formula; symmetry; system; functional; remark; result
ScIn2GaN4; C2/m, monoclinic; -; DFT-r2SCAN; -; V/N 11.5 Å³ per atom
Sr3Mg3In8; Immm, orthorhombic; Y atom occupying a Sr lattice site (Y_Sr) (17-fold site), doped with 16.7% yttrium; DFT-r2SCAN; -; "cell length a 4.838 angstrom; b-axis length 10.83 angstrom; c 14.39 angstrom; ⟨d⟩ from the doped site to its 17 NNs 3.640 angstrom; volumetric strain based on volume per atom -1.793 %"
delta′-Ti2N; I41/amd; Sb substituting for Ti, 1 in 20; DFT-r2SCAN; -; substitution energy E_sub 4.52 eV
Zr3Nb3Au2; R32, rhombohedral; -; optB88-vdW; doubtful: it includes the strain energy of another functional's geometry; E_f -0.25 eV/atom
IrAsTe; Pmn21, orthorhombic; neutral As-site vacancy (V_As), 24 atoms per supercell; DFT-HSE06; doubtful: a missing or small moment may come from starting with too little spin, or none; "calculated HOMO-LUMO gap 0.000 eV; net spin magnetization integrated over the cell 0.000 μ_B; largest local spin magnetic moment μ_spin 0.000 μ_B"
Cr2GaC MAX phase; -; Fe atom occupying a Ga lattice site (Fe_Ga), 1/8 substitution; DFT-PBEsol; -; "cell length a 2.816 angstrom; c 12.44 angstrom; ⟨d⟩ from the doped site to its 12 NNs 2.712 angstrom; volumetric strain based on volume per atom -0.572 %"
In3Al4As4Sb3; P1, triclinic; neutral Sb-on-In antisite defect (Sb_In) (next to 4 Sb), 42-atom supercell, referenced to the pure elements; AM05; doubtful: it includes the strain energy of another functional's geometry; ΔE_f 1.27 eV
BaPt2As2; I4/mmm, tetragonal; neutral Pt-site vacancy (V_Pt), 25-atom supercell, referenced to the pure elements; BEEF-vdW; doubtful: it includes the strain energy of another functional's geometry; ΔE_f 1.26 eV
HfTaSe3Te; P3m1, trigonal; neutral Ta-on-Hf antisite defect (Ta_Hf), 24-atom supercell, referenced to the pure elements; rVV10; -; ΔE_f 1.80 eV
LaCoNiAs2; I-4m2, tetragonal; -; DFT-HSE06; -; magnetic moment per atom 0.38 μB per atom
RhRu6; C2/m, monoclinic; -; DFT-HSE06; -; DOS near E_F (about ±0.4 eV) 0.828 states/eV per atom
Ba6Mg5Ag; Cmmm, orthorhombic; (100) face, film thickness 9.0 Å; AM05; -; DOS near E_F (about ±0.2 eV) 0.960 states/eV per atom